transition-state theory on HSE06-D3(BJ)//r2SCAN+rVV10 gives the etch step (*O)3SiCl + HF(g) + HF(g) → (*O)2SiClF + *OH + HF(g) (HF breaking the Si-O back bond, with a second HF as the proton's relay) on α-cristobalite SiO2(101) with 4.9 Cl per nm² (1.63 nm² cell) (remark: r2SCAN+rVV10 missed its lab check on barriers; the products lie above the transition state) a common logarithm of the rate coefficient in s⁻¹ for crossing the barrier from the adsorbed state at 25 °C of -6.0, a common logarithm of the rate coefficient in s⁻¹ for crossing the barrier from the adsorbed state at 250 °C of 1.5 and a common logarithm of the rate coefficient in s⁻¹ for crossing the barrier from the adsorbed state at 600 °C of 5.5.

transition-state theory on rev-vdW-DF2//r2SCAN+rVV10 gives the reaction B(CH3)3(g) → B(CH3)2* + CH3* (dissociative adsorption; the two halves go to the two atoms of one dimer) at whichever two nearby dimer atoms give the lowest path (bare Si and bare Si) on clean Si(001)-2×1 (2.36 nm² cell) (remark: r2SCAN+rVV10 missed its lab check on barriers) a common logarithm of the rate coefficient in s⁻¹ for reaction from the adsorbed state at T = 800 °C of 10.9 and a common logarithm of the rate coefficient in s⁻¹ for reaction from the adsorbed state at T = 1000 °C of 11.0.